DFT results

Cu2SrO3 in Cmmm, at 5 GPa by DFT (PBEsol) (remark: doubtful) → shortest distance from Cu to its first shell of neighbours 1.874 Å